{"formula": "gaseous ZnCl2(AsH3)", "case": "name: (arsine)dichlorozinc", "xc": "binary-encounter-Bethe (BEB) theory on Hartree-Fock orbitals with an ωB97M-V threshold", "remark": "this method missed its lab check", "maximum total electron-impact ionization cross section [Å²]": 13.7}